- monoclinic Cd3Hg2S2Te3 [Cm, No. 8], -1.5% equibiaxial strain in (001): LDA maximum first-shell Hg–neighbour separation r_max 2.777 angstrom, lattice strain perpendicular to the (001) planes 2.073 %